Calculated properties

1. Ir thermal ALD on Ir(111) with IrH(CO)4 as the precursor and H2O2 as the co-reactant, doses: 10 Pa for 2 s then 100 Pa for 10 s, with 5 s purges: a mean-field microkinetic model on RPBE//rev-vdW-DF2 (worse than guessing on published processes) (remark: this model missed its lab check; the model has no sink for the precursor's carbon, so any that stays limits growth; unlimited, CVD-like growth from an endless supply of gas) net per-cycle Ir growth at 100 °C 6.3 atoms/nm², net per-cycle Ir growth at 200 °C 2100 atoms/nm², net per-cycle Ir growth at 300 °C 120000 atoms/nm², net per-cycle Ir growth at 400 °C 120000 atoms/nm²
2. Ir(CH2CHCH2)3/SiH3N(CH3)2 thermal ALD process for IrSi on Si-terminated IrSi(011) (b < a < c), doses: 10 Pa for 2 s then 100 Pa for 10 s, with 5 s purges: a mean-field microkinetic model on r²SCAN+rVV10//rev-vdW-DF2 (worse than guessing on published processes) (remark: this model missed its lab check; growth from the precursor alone may be false; the model has no sink for the precursor's carbon, so any that stays limits growth; no growth of IrSi, with solid SiC favoured; that may be false, as this functional puts deposition too far uphill; not yet steady) net per-cycle Ir growth at 100 °C 0.00 atoms/nm², net per-cycle Si growth at 100 °C 0.00 atoms/nm²